Simulation summary

We ran HSE06 on TaMo (space group Fd-3m) and found that its volume is 17 Å³ per atom.